formula  symmetry  functional  band gap pressure coefficient [meV/GPa]  calculated band-gap deformation potential dE_g/d ln V [eV]  calculated a_V (lowest direct gap) [eV]  slope of ln(magnetic moment) vs. ln(volume)  bulk modulus B [GPa]
vanadium antimonate  I41md, no. 109  r2SCAN meta-GGA  13.9  -3.00  0.81  0.14  217